Simulation summary

Within DFT (r2SCAN), AlAs (F-43m) (in shear on (111) along [-1-12], other stresses relaxed) is found to have an elastic strain energy per atom at a shear strain of 1.4% of 0.5 meV/atom, an elastic strain energy per atom at a shear strain of 3.5% of 3.3 meV/atom, an elastic strain energy per atom at a shear strain of 7% of 13.6 meV/atom, an elastic strain energy per atom at a shear strain of 10.5% of 31.5 meV/atom, an elastic strain energy per atom at a shear strain of 14% of 57.5 meV/atom and an elastic strain energy per atom at a shear strain of 17.5% of 92.0 meV/atom.
TS2 for aqueous cleavage of the Si-Si bond of Si(OH)3-SiF3 (silicon cluster model) by HF2⁻ (3 further explicit waters, etchant at 1 mol/L, associative path; at this point: Si-Si breaks) was studied in B3LYP-D4/C-PCM, where its Si–Si distance to the leaving group equals 2.884 Å and its modulus of the imaginary frequency ωi equals 127 1/cm.
gaseous As(SMe)3 (name: tris(methanethiolato)arsine) was studied in binary-encounter-Bethe (BEB) theory on Hartree-Fock orbitals with an ωB97M-V threshold (remark: not checked against measurements), where its Maxwellian electron-impact ionization rate coefficient at Te = 2 eV equals 1e-15 m³/s, its Maxwellian electron-impact ionization rate coefficient at Te = 3 eV equals 7.1e-15 m³/s, its Maxwellian electron-impact ionization rate coefficient at Te = 5 eV equals 4e-14 m³/s and its Maxwellian electron-impact ionization rate coefficient at Te = 10 eV equals 1.8e-13 m³/s.
Al(CH3)3Cl adsorbed on Al-terminated Ni2Al3(10-11) was studied in rev-vdW-DF2 (remark: some starts fell apart, so it may be short-lived), where its minimum bond length from adsorbed-species carbon to surface aluminum equals 2.08 Å, its minimum bond length from adsorbed-species chlorine to surface aluminum equals 2.48 Å, its maximum Al-C bond length within the adsorbate equals 2.33 Å and its aluminum–chlorine bond length in the adsorbate equals 2.31 Å.
Within harmonic transition-state theory on r2SCAN+rVV10//rev-vdW-DF2, Al(N(CH3)2)3Br(a) → Al(N(CH3)2)3(a) + Br(a) on Al-terminated D0_23-type ZrAl3(110) (remark: the same calculation in rev-vdW-DF2 missed its lab check on barriers) is found to have a log10 of the forward rate coefficient in s⁻¹ at 200 °C of 6.8, a log10 of the forward rate coefficient in s⁻¹ at 300 °C of 8.0, a log10 of the forward rate coefficient in s⁻¹ at 400 °C of 8.9 and a log10 of the reverse reaction rate per site in s⁻¹ at unit coverages and 300 °C of 1.8.
the C_Si substitutional defect at the (111) twin boundary of MnP-type NiSi (areal solute density 2.63 atoms/nm²) was studied in PBEsol + Landauer transport (remark: the same calculation in r2SCAN missed its lab check on pure metals' clean boundaries; the functionals differ widely on the added resistance; may not be converged), where its additional specific resistance due to the solute equals 0.16 fΩ m², its area-specific resistance equals 1.63 fΩ m², its mean electron reflection probability equals 50.3 % and its specific Landauer conductance (per unit area) equals 0.3087 ×10¹⁵ S/m².
a near-interfacial O_i defect in the a-HfO2/single-layer WS2 heterostructure (0.3 Å into the monolayer WS2 from interface 1, bonded to 3 Hf at charge +1, bonded to 3 Hf at charge -2) was studied in TASK (remark: one site in one model; shallow levels aren't counted; includes a wider rearrangement of the stack; the defect moves or rebonds away from this site; its depth differs with its charge), where its stable charge state with the Fermi level at the VBM of monolayer WS2 equals 0.00 e and its charge state with the lowest formation energy for EF at the CBM of ML WS2 equals -2 e.
Within HSE06 + transition-state theory with a kT/h prefactor, intact Hf–O bond near the amorphous HfO2/amorphous SiO2 interface (0.9 Å into the amorphous HfO2 from interface 2, total charge 0, reaction: Hf-O + H2 → Hf-H + H-O) (remark: one path at one site in one model; the bonds that change differ from those named; not checked against measurements) is found to have a log10 of the zero-point-energy-corrected forward reaction frequency in Hz (s⁻¹) at 125 °C of -4.1, a log10 of the zero-point-energy-corrected forward reaction frequency in Hz (s⁻¹) at 400 °C of 3.1, a log10(k_reverse [s⁻¹]) at 125 °C, incl. ZPE of 6.8 and a log10(k_reverse [s⁻¹]) at 400 °C, incl. ZPE of 9.5.
Within rev-vdW-DF2, Nb in place of one Si atom 4.5 Å below the Mo/Si-terminated tetragonal MoSi2(110) surface (remark: this method missed its lab check on pure metals) is found to have a substitution energy of Nb for Si relative to bulk Nb and bulk Si of 2.24 eV.
Ru grain-boundary diffusion in fcc Rh along the Σ5 (310)[001] symmetric tilt boundary was studied in DFT-PBEsol (remark: the same calculation in r2SCAN missed its lab check), where its activation energy for diffusion along [001] (including any defect formation energy) equals 1.56 eV.
An O atom (of a hydroxyl; neighbours Ga at 1.95 Å (which has 4 O), Zn at 2.05 Å (4 O), Zn at 2.11 Å (4 O); H at 1.021 Å; 1.02 Å from the defect) at an O vacancy holding two H (charge +2; as one H on metal and a hydroxyl; the missing O was bonded to 2 In and 2 Zn; nearest metals In at 2.1 Å, In at 2.1 Å, Zn at 2.2 Å, Zn at 2.5 Å and Ga at 3.4 Å) in amorphous InGaZnO4 (cooled at 3 K/ps) was studied in DFT (r2SCAN) (remark: such values missed their lab check; a learned potential made the glass), where its ¹⁷O quadrupole coupling constant (C_Q) equals -2.78 MHz and its η (EFG) equals 0.82.
A defect pair of interstitial H and Ca-site La in cubic CaF2 (charge 0, atom: F with 3 Ca at 2.26 to 2.39 Å and 1 La at 2.40 Å, 2.4 Å from the defect) was studied in r2SCAN ΔSCF (remark: such values missed their lab check, which had only other elements), where its F 1s core-electron binding energy shift (ΔCEBE) relative to the pristine lattice equals 0.23 eV, its initial-state component of the fluorine 1s XPS chemical shift, referenced to the defect-free host equals 0.45 eV and its ΔEB(F 1s) due to final-state effects (vs. the pristine host) equals -0.22 eV.